{"compound": "free-standing θ-Al2O3(010) slab (C2/m) with 3 cation layers", "system": "hkl relative to a 11.8 Å × 2.9 Å × 5.6 Å cell, unpassivated", "method": "r2SCAN+rVV10", "remark": "not checked against measurements", "energy of the crystal that it was cut from relative to the bulk α (corundum, R-3c) phase [meV per cation]": 76.9}